Simulation summary

La$_2$LiMgRh$_2$Si$_4$ (C222) / DFT-PBEsol (remark: doubtful: it relaxed to a cell whose proportions differ from the given one's by over 8%) / bulk modulus: 109 GPa
O$_{12}$Ti$_6$W (R$\bar{3}$) / DFT-PBEsol / bulk modulus: 191 GPa
MnFeAu4Pd3 (Cm) / PET-OMat-S (machine-learned potential) / bulk modulus: 138 GPa
Ti3Mo (Fm-3m) / EAM (force field) / bulk modulus: 133 GPa
Pd$_3$Pt$_2$Y (R$\bar{3}$m) / PET-OMAD-S (machine-learned potential) / bulk modulus: 175 GPa
Mg4AgAu5InHg (P2/m) / PET-MAD-S 1.6 (machine-learned potential) / bulk modulus: 80 GPa
Cd$_2$Hg$_3$STe$_4$ (Cm) / Stillinger-Weber (force field) / bulk modulus: 47 GPa
rock-salt SSc / DFT-r2SCAN / bulk modulus: 106 GPa
AlCo$_2$Mo (Fm$\bar{3}$m) / EAM (force field) / bulk modulus: 137 GPa
LaRu2NiGa4 (R-3m) / DFT-PBEsol / bulk modulus: 125 GPa
CoSi$_2$WZr (I$\bar{4}$m2) / SevenNet-0 (machine-learned potential) / bulk modulus: 194 GPa
Ba2HfNbO6 (Fm-3m) / MACE-MPA-0 (machine-learned potential) / bulk modulus: 154 GPa